Simulation summary

We ran r2SCAN+rVV10 on the reaction Ge-Ge + H2O → Ge-OH + H-Ge of one molecule with one Ge-Ge bond in GeSe in the amorphous state (saddle point, typical Ge–Ge bond of 2.47 Å (attacked Ge: 2 Se, 2 Ge, leaving Ge: 2 Se, 2 Ge at 91°, 102°, 151° to the bond)) (remark: a learned potential made the glass) and found that its imaginary wavenumber with the rest of the glass held still is 835 cm-1, its distance from the attacked Ge to the leaving Ge is 3.52 Å, its distance from the attacked Ge to the molecule's O is 1.91 Å, its distance from the molecule's O to the transferred H is 1.31 Å and its distance from the leaving Ge to the transferred H is 1.66 Å.
We ran r2SCAN+rVV10 on the reaction Hf-O + H2S → Hf-SH + H-O of one molecule with one Hf-O bond in HfSiO₄ in the amorphous state (at the top of the reaction barrier for one typical 2.02 Å bond, first shell of the attacked Hf: 6 O, of the leaving O: 3 Hf at 113° and 147° to the bond) (remark: a learned potential made the glass; other bonds change too; the attacked bond doesn't fully break) and found that its imaginary wavenumber with the rest of the glass held still is 434 cm-1, its distance from the attacked Hf to the leaving O is 2.35 Å, its distance from the attacked Hf to the molecule's S is 2.73 Å, its distance from the molecule's S to the transferred H is 1.41 Å and its distance from the leaving O to the transferred H is 1.46 Å.
We ran r2SCAN+rVV10 on the reaction Si-C + CH3OH → Si-OCH3 + H-C of one molecule with one Si-C bond in organosilicate glass (SiCOH) with CH2 as a quarter of its bridges (modelled as Si32C16O48H32) (at one 1.86 Å bond picked for a low transition state, with the attacked Si bonded to 3 O and 1 C, and the leaving C to 2 H and 2 Si at angles of 110°, 110° and 112° to the bond, at the transition state) (remark: the glass is a bond-switching model) and found that its imaginary wavenumber with the rest of the glass held still is 1076 cm-1, its distance from the attacked Si to the leaving C is 2.32 Å, its distance from the attacked Si to the molecule's O is 1.76 Å, its distance from the molecule's O to the transferred H is 1.14 Å and its distance from the leaving C to the transferred H is 1.44 Å.
We ran r2SCAN+rVV10 on the reaction Ti-O + NH3 → Ti-NH2 + H-O of one molecule with one Ti-O bond in TiSi₂O₆ in the amorphous state (transition state of the reaction at one 1.82 Å bond chosen for a low-energy saddle point, where the Ti under attack has 4 O neighbours and the leaving O has 2 Ti, its other bond lying at 131° to this one) (remark: a learned potential made the glass; other bonds change too; a higher saddle may lie on the way) and found that its imaginary wavenumber with the rest of the glass held still is 385 cm-1, its distance from the attacked Ti to the leaving O is 3.63 Å, its distance from the attacked Ti to the molecule's N is 1.97 Å, its distance from the molecule's N to the transferred H is 1.34 Å and its distance from the leaving O to the transferred H is 1.16 Å.
When the reaction Ge-S + NH3 → Ge-NH2 + H-S of one molecule with one Ge-S bond in GeS₂ in the amorphous state (transition state of the reaction at one 2.14 Å bond chosen for a low-energy saddle point, where the Ge under attack has 3 S neighbours and the leaving S has 2 Ge, its other bond lying at 100° to this one) is calculated with r2SCAN+rVV10 (remark: a learned potential made the glass; the attacked bond doesn't fully break), the imaginary wavenumber with the rest of the glass held still is 859 cm-1, the distance from the attacked Ge to the leaving S is 2.34 Å, the distance from the attacked Ge to the molecule's N is 1.88 Å, the distance from the molecule's N to the transferred H is 1.60 Å and the distance from the leaving S to the transferred H is 1.51 Å.
We ran r2SCAN+rVV10 on the reaction Si-O + CH3OH → Si-OCH3 + H-O of one molecule with one Si-O bond in organosilicate glass (SiCOH) with CH3/Si = 1/3 (Si₃₀C₁₀O₅₅H₃₀ model) (transition structure for scission of a representative 1.62 Å bond in a 136° Si–O–Si bridge, target Si bound to 4 O, departing O to 2 Si) (remark: the glass is a bond-switching model; the highest of 2 saddles) and found that its imaginary wavenumber with the rest of the glass held still is 852 cm-1, its distance from the attacked Si to the leaving O is 1.83 Å, its distance from the attacked Si to the molecule's O is 1.79 Å, its distance from the molecule's O to the transferred H is 1.26 Å and its distance from the leaving O to the transferred H is 1.17 Å.
When the reaction Ti-O + H2 → Ti-H + H-O of one molecule with one Ti-O bond in amorphous SrTiO3 (at one 1.79 Å bond picked for a low transition state, with the attacked Ti bonded to 5 O, and the leaving O to 1 Ti and 3 Sr at angles of 108°, 119° and 131° to the bond, at the transition state) is calculated with r2SCAN+rVV10 (remark: a learned potential made the glass; other bonds change too; reducing the cations instead may be far more favourable; the attacked bond doesn't fully break), the imaginary wavenumber with the rest of the glass held still is 826 cm-1, the distance from the attacked Ti to the leaving O is 2.07 Å, the distance from the attacked Ti to the molecule's attacking H is 2.02 Å, the distance from the molecule's attacking H to the transferred H is 0.96 Å and the distance from the leaving O to the transferred H is 1.31 Å.
We ran r2SCAN+rVV10 on the reaction Si-Si + HCl → Si-Cl + H-Si of one molecule with one Si-Si bond in hydrogenated amorphous silicon, with 10% H (modelled as H12Si108) (at one 2.33 Å bond picked for a low transition state, with the attacked Si bonded to 4 Si, and the leaving Si to 4 Si at angles of 89°, 111° and 134° to the bond, at the transition state) (remark: a learned potential made the glass; other bonds change too) and found that its imaginary wavenumber with the rest of the glass held still is 367 cm-1, its distance from the attacked Si to the leaving Si is 2.53 Å, its distance from the attacked Si to the molecule's Cl is 2.99 Å, its distance from the molecule's Cl to the transferred H is 1.94 Å and its distance from the leaving Si to the transferred H is 1.73 Å.
When the reaction B-N + H2S → B-SH + H-N of one molecule with one B-N bond in amorphous sp² network of BN (at the top of the reaction barrier for one typical 1.46 Å bond, first shell of the attacked B: 3 N, of the leaving N: 3 B at 121° and 129° to the bond) is calculated with r2SCAN+rVV10 (remark: the glass is a bond-switching model), the imaginary wavenumber with the rest of the glass held still is 1241 cm-1, the distance from the attacked B to the leaving N is 1.62 Å, the distance from the attacked B to the molecule's S is 2.05 Å, the distance from the molecule's S to the transferred H is 1.61 Å and the distance from the leaving N to the transferred H is 1.39 Å.
When the reaction Si-CH3 + HBr → Si-Br + CH4 of one molecule with one Si-CH3 bond in organosilicate glass (SiCOH) in porous form (methyl:Si = 2:3, cell formula Si₂₇C₁₈O₄₅H₅₄) (at one 1.84 Å bond picked for a low product, with the attacked Si bonded to 3 O and 1 C, and the leaving C to 3 H and 1 Si at angles of 110°, 111° and 111° to the bond, at the transition state) is calculated with r2SCAN+rVV10 (remark: the glass is a bond-switching model), the imaginary wavenumber with the rest of the glass held still is 137 cm-1, the distance from the attacked Si to the leaving C is 2.40 Å, the distance from the attacked Si to the molecule's Br is 3.37 Å, the distance from the molecule's Br to the transferred H is 2.25 Å and the distance from the leaving C to the transferred H is 1.17 Å.
We ran r2SCAN+rVV10 on the reaction Si-O + NH3 → Si-NH2 + H-O of one molecule with one Si-O bond in ZrSiO₄ in the amorphous state (at one 1.67 Å bond picked for a low transition state, with the attacked Si bonded to 4 O, and the leaving O to 1 Si and 2 Zr at angles of 98° and 105° to the bond, at the transition state) (remark: a learned potential made the glass; other bonds change too; a higher saddle may lie on the way) and found that its imaginary wavenumber with the rest of the glass held still is 463 cm-1, its distance from the attacked Si to the leaving O is 2.90 Å, its distance from the attacked Si to the molecule's N is 1.77 Å, its distance from the molecule's N to the transferred H is 1.35 Å and its distance from the leaving O to the transferred H is 1.15 Å.
When the reaction P-O + CH3OH → P-OCH3 + H-O of one molecule with one P-O bond in phosphosilicate glass with one P to eight Si (modelled as Si32P4O74) (at one 1.56 Å bond picked as typical, with the attacked P bonded to 4 O, and the leaving O to 1 P and 1 Si at an angle of 144° to the bond, at the transition state) is calculated with r2SCAN+rVV10 (remark: the glass is a bond-switching model; the highest of 2 saddles; the H passes by way of another atom; a higher saddle may lie on the way), the imaginary wavenumber with the rest of the glass held still is 1209 cm-1, the distance from the attacked P to the leaving O is 1.61 Å, the distance from the attacked P to the molecule's O is 1.98 Å, the distance from the molecule's O to the transferred H is 1.17 Å and the distance from the leaving O to the transferred H is 3.38 Å.
When the reaction Nb-O + NH3 → Nb-NH2 + H-O of one molecule with one Nb-O bond in Nb₂O₅ in the amorphous state (transition structure for scission of a representative 2 Å bond in a 148° Nb–O–Nb bridge, target Nb bound to 6 O, departing O to 2 Nb) is calculated with r2SCAN+rVV10 (remark: a learned potential made the glass; other bonds change too; the attacked bond doesn't fully break), the imaginary wavenumber with the rest of the glass held still is 1095 cm-1, the distance from the attacked Nb to the leaving O is 2.23 Å, the distance from the attacked Nb to the molecule's N is 2.41 Å, the distance from the molecule's N to the transferred H is 1.32 Å and the distance from the leaving O to the transferred H is 1.21 Å.